Task: estimate the r²SCAN+U result for CaVO2 [C2/m].
Answer: modulus of rigidity (G) 93 GPa and tensile modulus 230 GPa

Q: What does r²SCAN give for SrHf3N4 [P6_3/mmc]?
A: The modulus of rigidity (G) is 146 GPa and the tensile modulus is 357 GPa.

Task: estimate the r²SCAN result for Nb3Se2 [I4/mmm].
Answer: modulus of rigidity (G) 36 GPa and tensile modulus 89 GPa

Task: estimate the r²SCAN result for K2Ga3 [I4/mmm].
Answer: modulus of rigidity (G) 20 GPa and tensile modulus 49 GPa